When Ir4Ni4Ge3Si5 in Pm is calculated with PBEsol, the shortest center-to-vertex distance in the Ni coordination polyhedron is 2.261 Å and the maximum first-shell Ni–neighbour separation r_max is 2.949 Å. We ran MACE-MPA-0 (machine-learned potential) on Ti2NiSi6 in Immm and found that its mean atomic volume is 15.3 Å³ per atom. We ran PBEsol on NbC in P-6m2 and found that its E_f is -0.21 eV/atom. In experiments on NbC (face-centred cubic, Fm-3m), the formation enthalpy is -140.6 kJ/mol. When Sr2ScNbO6 in P4/mmm is calculated with AM05, the hole eff. mass (directional harmonic avg.) is 1.473 mₑ. We ran PBE+D4 on GaIn2NAs2 in I-4m2 and found that its E_f is -0.04 eV/atom. We ran PET-OMat-S (machine-learned potential) on zinc blende ZrC in F-43m and found that its longitudinal sound speed in the polycrystalline material is 6.040 km/s, its isotropic aggregate VS is 2.820 km/s and its Debye temperature (elastic) is 371.2 K. In the lab, ZrC (Fm-3m) shows a longitudinal speed of sound of 8.24 km/s (298 K) and a Debye temperature of 587 K (diffraction). When A15 V3Ga (at a pressure of 4 GPa) is calculated with PBEsol, the cell parameter a is 4.690 Å, the theoretical density is 7.164 g/cm³, the average nearest-neighbor distance is 2.414 Å, the shortest center-to-vertex distance in the Ga coordination polyhedron is 2.622 Å, the maximum first-shell Ga–neighbour separation r_max is 2.622 Å and the change in cell volume is -2.042 %. Experimentally, V3Ga (A15 (Cr3Si type), Pm-3n) at ambient pressure has a density of 6.6 g/cm³. Experimentally, V3Ga (A15, Pm-3n) at ambient pressure has a = 4.82 Å. When spinel CdCr2S4 in Fd-3m (-0.5% biaxial strain in the (001) plane) is calculated with PBEsol, the computed band-gap energy is 0.39 eV. Experiment gives unstrained CdCr2S4 (spinel, Fd-3m) an optical gap of 1.6 eV (298 K). When an atomically thin sheet of VTe2 is calculated with r2SCAN, the degree of spin polarisation around EF is 64.32 %. When RuNiGe in P63/mmc is calculated with PET-OMat-S (machine-learned potential) (remark: without LO-TO splitting), the maximum zone-center phonon frequency (no LO-TO splitting) is 265 cm^-1. We ran PBEsol on SnSi3CGe3 in Cm and found that its cell parameter a is 7.662 Å, its length of lattice vector b is 7.599 Å, its length of lattice vector c is 6.485 Å, its theoretical density is 4.660 g/cm³, its average nearest-neighbor distance is 2.138 Å and its ∠(a, c) of the conventional cell is 125.2 °. When RbCuO in I4/mmm is calculated with PBEsol, the computed band-gap energy is 1.14 eV. We ran SevenNet-0 (machine-learned potential) on EuPbSeTe in R3m and found that its C44 is 27.30 GPa. We ran PBE+U on Li5V2O6 in Cc and found that its computed k-mesh bandgap (can be wider than the actual bandgap, values under 0.1 eV given as 0) is 1.36 eV. When Cd3ZnS3Se in R3m (ε_biax = +2.4% in the (10-10) plane) is calculated with Stillinger-Weber (force field), the lowest optical phonon frequency at Γ (imaginary shown as negative) is 116.4 cm^-1. We ran PBEsol on SiC in P63mc (-0.5% biaxial strain in the (0001) plane) and found that its strain energy is 1.002 meV atom⁻¹ and its average in-plane stress (σxx + σyy)/2 (tensile > 0) is -3.047 GPa.